DFT results

Ni, nearest-neighbor Zn_{Ni}–V_{Ni} pair, at the lowest point of the migration energy curve by DFT-PBEsol -> local magnetic moment on the solute atom -0.1 μB, difference in total spin moment between the defective and perfect supercells, M(defect) − M(perfect) -2.1 μB